Crystal, Space group, System, Functional, Remark, Result
ZnSn2F6, P21/c, holes, r²SCAN+SOC, -, maximum power factor divided by relaxation time at 300 K 17 ×10¹⁰ W/(m K² s); maximum power factor divided by relaxation time at 600 K 24 ×10¹⁰ W/(m K² s); maximum power factor divided by relaxation time at 900 K 25 ×10¹⁰ W/(m K² s)
calcium dioxide (CaO₂), Immm, mobile electrons, r²SCAN+SOC, -, "(PF/τ)_max (300 K, abs(S) ≥ 100 μV/K) 17 ×10¹⁰ W/(m K² s)"
BaCaTa2O7, Immm, electrons, r²SCAN+SOC, -, maximum power factor divided by relaxation time at 300 K 7.4 ×10¹⁰ W/(m K² s); maximum power factor divided by relaxation time at 600 K 20 ×10¹⁰ W/(m K² s); maximum power factor divided by relaxation time at 900 K 31 ×10¹⁰ W/(m K² s)
BrHORb₂, P2₁/m, holes, r²SCAN+SOC, "The holes are so heavy that they may hop rather than move in bands, which the calculation assumes", maximum power factor divided by relaxation time at 300 K 10 ×10¹⁰ W/(m K² s); maximum power factor divided by relaxation time at 600 K 8.5 ×10¹⁰ W/(m K² s); maximum power factor divided by relaxation time at 900 K 6.7 ×10¹⁰ W/(m K² s)
ruarsite (AsRuS), P2₁/c, holes, HSE06+SOC, -, maximum power factor divided by relaxation time at 300 K 23 ×10¹⁰ W/(m K² s); maximum power factor divided by relaxation time at 600 K 54 ×10¹⁰ W/(m K² s); maximum power factor divided by relaxation time at 900 K 72 ×10¹⁰ W/(m K² s)
BaBi₂Mg₂, P3̄m1, holes, HSE06+SOC, -, maximum power factor divided by relaxation time at 300 K 3.7 ×10¹⁰ W/(m K² s); maximum power factor divided by relaxation time at 600 K 11 ×10¹⁰ W/(m K² s); maximum power factor divided by relaxation time at 900 K 21 ×10¹⁰ W/(m K² s)
tetragonal bismuth(III) oxybromide, -, holes, HSE06+SOC, -, maximum power factor divided by relaxation time at 300 K 27 ×10¹⁰ W/(m K² s); maximum power factor divided by relaxation time at 600 K 57 ×10¹⁰ W/(m K² s); maximum power factor divided by relaxation time at 900 K 75 ×10¹⁰ W/(m K² s)
AgAlS₄Zn₂, I4̄2m, mobile electrons, HSE06+SOC, -, maximum power factor divided by relaxation time at 300 K 1.9 ×10¹⁰ W/(m K² s); maximum power factor divided by relaxation time at 600 K 5.2 ×10¹⁰ W/(m K² s); maximum power factor divided by relaxation time at 900 K 9.4 ×10¹⁰ W/(m K² s)
Hg3Te2Br2, I213, electrons, HSE06+SOC, -, maximum power factor divided by relaxation time at 300 K 8.5 ×10¹⁰ W/(m K² s); maximum power factor divided by relaxation time at 600 K 25 ×10¹⁰ W/(m K² s); maximum power factor divided by relaxation time at 900 K 47 ×10¹⁰ W/(m K² s)
Ba₄Nb₂O₁₂Te, R3m, mobile electrons, HSE06+SOC, -, maximum power factor divided by relaxation time at 300 K 22 ×10¹⁰ W/(m K² s); maximum power factor divided by relaxation time at 600 K 35 ×10¹⁰ W/(m K² s); maximum power factor divided by relaxation time at 900 K 42 ×10¹⁰ W/(m K² s)
AsGaO₆Zn₂, C2/c, holes, r²SCAN+SOC, -, maximum power factor divided by relaxation time at 300 K 25 ×10¹⁰ W/(m K² s); maximum power factor divided by relaxation time at 600 K 31 ×10¹⁰ W/(m K² s); maximum power factor divided by relaxation time at 900 K 32 ×10¹⁰ W/(m K² s)
S₃SeSn₃, P2₁/m, holes, r²SCAN+SOC, "The undoped crystal's own electrons and holes change the coefficient by 10 μV/K or more up to 10¹⁹ per cm³ at 300 K, up to 10²⁰ at 600 K and up to 10²⁰ at 900 K, and the second set's often at heavier doping and lower temperature too. Those values, of which some even have their sign reversed, hang on the overlap, and on giving electrons and holes the same relaxation time. r2SCAN can close a real gap. HSE06 gives these bands a gap of 0.20 eV", maximum power factor divided by relaxation time at 300 K 3.3 ×10¹⁰ W/(m K² s); maximum power factor divided by relaxation time at 600 K 4.9 ×10¹⁰ W/(m K² s); maximum power factor divided by relaxation time at 900 K 6.0 ×10¹⁰ W/(m K² s)
CuLaO₈W₂, P1̄, holes, HSE06+SOC, -, maximum power factor divided by relaxation time at 300 K 7.3 ×10¹⁰ W/(m K² s); maximum power factor divided by relaxation time at 600 K 8.4 ×10¹⁰ W/(m K² s); maximum power factor divided by relaxation time at 900 K 7.6 ×10¹⁰ W/(m K² s)
strontium dioxide (SrO₂), C2/c, holes, r²SCAN+SOC, -, maximum power factor divided by relaxation time at 300 K 30 ×10¹⁰ W/(m K² s); maximum power factor divided by relaxation time at 600 K 37 ×10¹⁰ W/(m K² s); maximum power factor divided by relaxation time at 900 K 37 ×10¹⁰ W/(m K² s)
dimagnesium cobalt pentahydride (Mg₂CoH₅), P4/nmm, holes, r²SCAN+SOC, "The undoped crystal's own electrons and holes change the coefficient by 10 μV/K or more up to 10¹⁹ per cm³ at 600 K and up to 10²⁰ at 900 K, and the second set's often at heavier doping and lower temperature too. Those values, of which some even have their sign reversed, hang on the gap, and on giving electrons and holes the same relaxation time. r2SCAN usually makes a gap too narrow. HSE06 gives these bands a gap of 1.32 eV", maximum power factor divided by relaxation time at 300 K 7.5 ×10¹⁰ W/(m K² s); maximum power factor divided by relaxation time at 600 K 19 ×10¹⁰ W/(m K² s); maximum power factor divided by relaxation time at 900 K 29 ×10¹⁰ W/(m K² s)
clinopyroxene zinc metasilicate, C2/c, mobile electrons, HSE06+SOC, -, maximum power factor divided by relaxation time at 300 K 2.7 ×10¹⁰ W/(m K² s); maximum power factor divided by relaxation time at 600 K 7.5 ×10¹⁰ W/(m K² s); maximum power factor divided by relaxation time at 900 K 14 ×10¹⁰ W/(m K² s)